Crystal	Space group	System	Method	Remark	Average electron effective mass [m_e]	experiment
O₆SnSr₂Ti	#87	+1.5% [001] uniaxial strain, lateral dimensions fixed	PBEsol	-	0.59	-
CaZn2P2	P-3m1	-2% biaxial strain in the (0001) plane	LDA	doubtful	0.33	-
beta-N₄Si₃	#176	-1.5% [0001] uniaxial strain	GFN1-xTB (tight binding)	-	1.21	N4Si3 (amorphous): electron mass 0.5 m_e (film, approximate value)
AsCa₂K₂P	#99	-	PBE	-	0.26	-
CGe₂O₆	#21	-	mBJ	-	0.55	-
pyrochlore AgO₃Ta	#227	(110) in-plane biaxial strain of +1.2%	PBE	-	0.41	-
antifluorite Na₂O	-	-	LDA	-	0.33	-
Al₅N₆Sc	#12	-1% [010] uniaxial strain	PBEsol	doubtful	0.46	-